First-principles data

α-Al2O3 (R-3c), interstitial Al, charge -2, spin 1/2, about C3 symmetry, nucleus: Al with 6 O at 2.00 to 2.14 Å, 2.41 Å from the atom with the most spin
functional: HSE06
remark: the state is in doubt; the isotropic part lacks core polarization
²⁷Al Fermi contact coupling A_iso: 53.8 MHz
axial hyperfine coupling constant b of ²⁷Al with A∥ = a + 2b: 1.76 MHz

aluminium nitride (AlN), N self-interstitial, charge 0, spin 1/2, about Cs symmetry, nucleus: Al with 4 N at 1.83 to 1.88 Å, 1.83 Å from the atom with the most spin
functional: HSE06
remark: the isotropic part lacks core polarization
²⁷Al Fermi contact coupling A_iso: -23.9 MHz
axial hyperfine coupling constant b of ²⁷Al with A∥ = a + 2b: 0.59 MHz